Computed values

rev-vdW-DF2 gives the formation of MoO2N* and Cl* from MoO2NCl* on the Mo/N-terminated β-Mo2N(001) slab (remark: this method puts whole depositions too far uphill) a reaction energy (each species adsorbed separately) of -0.20 eV.